When Fe2CoAu [P4/mmm] (-1.5% biaxial strain in the (110) plane) is calculated with SevenNet-l3i5 (machine-learned potential) (remark: doubtful: it relaxed to a cell whose proportions differ from the given one's by over 8%), the volume is 13.3 Å³/atom.
When RbTbVO4 [Pbcm] is calculated with PBE+U, the volume is 14.5 Å³/atom.